Calculated properties

NaTbSiO4 [Pnma] by r²SCAN (remark: without LO-TO splitting) -> highest optical phonon frequency at Γ 1036 cm^-1
K2Sn2O3 [I213] by r²SCAN (remark: without LO-TO splitting) -> highest optical phonon frequency at Γ 657 cm^-1
La2MgZrO6 [P21/m] by r²SCAN (remark: without LO-TO splitting) -> highest optical phonon frequency at Γ 723 cm^-1
AlAgI₄ [Cmcm, #63] by r2SCAN+rVV10 (remark: without LO-TO splitting) -> highest optical phonon frequency at Γ 353 cm^-1